Simulation summary

Within PBE+D3(BJ), ordered Hf0.5Zr0.5Se2 (C2/m) (+0.5% biaxial strain in the (100) plane) is found to have a longest distance from Hf to its first shell of neighbours of 2.675 Å and a strain normal to the (100) plane of -0.195 %.